Calculated properties

| Formula | Symmetry | Theory | Remark | Energy relative to the composition-weighted average of Ag2CdSnS4 and Ag2CdSnSe4 in their Pm forms [meV atom⁻¹] |
|---|---|---|---|---|
| monoclinic Ag2CdSnSeS3 | Pm | HSE | doubtful: this method may have relaxed the cell to another structure than the given one | 9.473 |